DFT results

YPd3Au2 (Cmmm) by r²SCAN → resistivity × MFP, worst axis 27.9 ×10⁻¹⁶ Ω m²
CdTe (P4_2/mnm) by r2SCAN+rVV10 → effective mass of electrons 0.11 m_0 [experiment: CdTe (F-43m): electron mass = 0.11 m_e (298 K)]